First-principles data

## SnZnSbP (space group Cc), temperature: 300, carriers: electrons, doping: 19
DFT-r2SCAN results
mobility of electrons at 300 K by AMSET along the second-best axis: 6978 cm²/(V s)
share of polar phonons in the pure crystal's scattering of electrons at 300 K: 92 %
rate at which polar phonons scatter electrons in the pure crystal at 300 K: 3.0 per ps
mobility with 10¹⁹ electrons per cm³ at 300 K by AMSET: 1714 cm²/(V s)
conductivity with 10¹⁹ electrons per cm³ at 300 K by AMSET: 2747 S/cm
electrons' deformation potential: 6.6 eV

## AlTi3O (space group Cmcm), (1 3 0) face
DFT-r2SCAN results
work function: 3.91 eV

## ZnLaC (space group C2/m)
DFT-r2SCAN results
formation energy: -0.34 eV per atom

## Be8Cd8O15Se (space group C2)
r²SCANh results
volume: 10.8 Å³ per atom